When half-Heusler HfNiSn (F-43m) (temperature: 300, doping: 20) is calculated with r2SCAN with spin-orbit coupling, the conductivity effective mass at an electron concentration of 10²⁰ cm⁻³ and 300 K is 0.56 m_0, the maximum n-type power factor at 300 K (τ = 10 fs) is 14.7 μW/(cm K²), the doping-optimised n-type power factor along the most favourable axis at 300 K for a 10 fs scattering time is 14.7 μW/(cm K²), the conductivity effective mass at a hole concentration of 10²⁰ cm⁻³ and 300 K is 0.92 m_0, the power factor S²σ at optimal hole doping at 300 K for a relaxation time of 10 fs is 15.6 μW/(cm K²) and the maximum p-type power factor along the best axis at 300 K (τ = 10 fs) is 15.6 μW/(cm K²).